DFT results

tetragonal Tl2SeBr6(1 0 1) surface in I4/m, #87, 5.9 Å film; r²SCAN; ionization potential 6.96 eV
orthorhombic Ag2ZnI4 in Pmn21, #31; HSE06; theoretical largest gap near EF 3.236 eV; theoretical energy separation between the highest filled and lowest empty states 3.236 eV
monoclinic ordered Cd0.6Zn0.4S(1 0 0) surface in C2, #5, 17.9 Å film; HISS; electron affinity 4.60 eV
trigonal ordered WSe0.5Te1.5 in P-3m1, #164, neutral W antisite on the Te site (W_Te) (site 1 of 3), 48-atom cell; r²SCAN+rVV10; mean radial shift ⟨Δr⟩ of the defect's first neighbours (negative if inward) -0.303 Å; maximum host-atom displacement 0.310 Å